crystal & symmetry & method & result \\
\hline
Mg2HfPt3 & P-3m1 & r²SCAN & states at Fermi level with spin-orbit coupling 0.43 per eV per atom; cohesive energy with spin-orbit coupling 5.11 eV/atom \\
PtAg4Au & P4/mmm & r²SCAN & states at Fermi level with spin-orbit coupling 0.35 per eV per atom \\
Na2TeCl5 & Cmcm & r2SCAN+rVV10 & states at Fermi level with spin-orbit coupling 0.07 per eV per atom \\
Zr2IrZn16 & R3m & r²SCAN & states at Fermi level with spin-orbit coupling 0.25 per eV per atom; cohesive energy with spin-orbit coupling 2.39 eV/atom \\